First-principles data

LAK on r²SCAN geometries run on non-crystalline InGaZnO4, Ga atom (neighbours O at 1.81, 1.81, 1.86 and 1.88 Å; nearest metal Ga at 2.85 Å; 2.46 Å from the defect) at interstitial H (charge 0; as H on metal; nearest metals Zn at 2.0 Å, Ga at 2.5 Å, Zn at 2.6 Å, Ga at 2.8 Å and Ga at 3.2 Å) (remark: a learned potential made the glass; the structure isn't a minimum in HSE06; the isotropic part lacks core polarization; this form is never the stable one in HSE06) finished: a_iso for ⁶⁹Ga = -53.9 MHz, smallest-magnitude principal value of the ⁶⁹Ga hyperfine tensor = -50.7 MHz, intermediate-magnitude principal value of the ⁶⁹Ga hyperfine tensor = -55.4 MHz, ⁶⁹Ga HFC tensor principal value of greatest magnitude = -55.7 MHz
r²SCAN+rVV10 run on tetragonal (P42/nmc) phase of Hf0.5Zr0.5O2 doped with Al on 12.5% of cation sites, with 3.12% of the O sites vacant for charge compensation, epitaxially strained to the (111) plane of the polar phase at -2% biaxial strain, in its own lowest-energy orientation, single Hf14Zr14Al4O62 SQS (remark: the tetragonal cell is distorted, and is tetragonal only on average) finished: cell volume per cation = 32.47 Å³, average in-plane normal stress, (σ1 + σ2)/2, tension positive = -2.9 GPa
r²SCAN run on interfacial Ag in the Cu(111)/Al2O3(0001) coincidence interface (alpha polymorph of Al2O3, Al-terminated), 1 solute per 0.72 nm², 13:4 surface unit cell match, twist angle 13.9°, Al2O3 strain -4.2% and -4.2% (remark: this method missed its lab check; an idealized interface, with no sites tried inside the Al2O3; the cell's two interfaces act on each other across the thin layer; the fracture surfaces are metastable) finished: Rice-Wang ΔW_sep per solute, solute retained on the cleaved Cu surface (< 0 embrittling) = -0.35 eV, change in ideal work of separation per area, solute remaining on the Cu surface = -0.08 J/m^2
transition-state theory on optB88-vdW//r²SCAN+rVV10 run on bare Cu(111), reaction Hf(NO3)4 → HfN4O12* (with its ring open) at a full inhibitor layer of butanethiol (bound by BuSH → C4H9S* + ½ H2; 6.1 per nm²), 1.48 nm² cell, gas at 10 Pa (remark: not checked against measurements; a higher saddle may lie on the way; a product has no bond to the surface, and might desorb; a surface atom is drawn up, over an unknown barrier; an unconfirmed saddle; with estimated vibrations) finished: decadic logarithm of the reverse reaction rate constant, k in s⁻¹, at 250 °C = -1.1
r²SCAN-D4//ωB97X-D3(BJ) run on ionizing collision of an electron with a free RuCl2(OH) molecule producing RuCl(OH) + Cl⁺ + 2e (remark: not checked against measurements; a ground state's spin is unsure) finished: thermodynamic energy threshold E_thr at 0 K = 16.05 eV
CCSD(T)//ωB97X-D3(BJ) run on gas-phase PbF4 fragmenting into PbF3 and atomic fluorine (remark: not checked against measurements) finished: BDE at 0 K = 3.20 eV
r²SCAN ΔSCF run on monoclinic HfO2 (P21/c), aluminum incorporated on the hafnium sublattice complexed with tin incorporated on the hafnium sublattice, charge -1, atom: Al with 6 O at 1.85 to 2.10 Å, part of the defect (remark: such values missed their lab check, which had only other elements) finished: Al 2p BE shift referenced to the aluminum-on-hafnium defect with charge -1 = -0.05 eV, initial-state Al 2p binding-energy shift with respect to the Al_Hf defect with charge -1 = -0.05 eV, final-state relaxation contribution to the Al 2p BE shift (reference: Al on the Hf sublattice at charge -1) = 0.00 eV
transition-state theory on HSE06-D3(BJ)//r²SCAN+rVV10 run on amorphous Si3N4 surface with 4.3 F atoms and 4.3 NH groups per nm², reaction N-H* + MoF6 → N-MoF5* + HF, 1.16 nm² supercell, gas pressure 10 Pa (remark: not checked against measurements; its edge-sharing tetrahedra may be unusually reactive; one patch of a glass that a learned potential made; the slab has a lower form; with estimated vibrations) finished: Arrhenius-form activation energy for release of the gaseous product from the surface at 250 °C = 0.35 eV, lg(k_des/s⁻¹) for gaseous product desorption, T = 250 °C = 12.8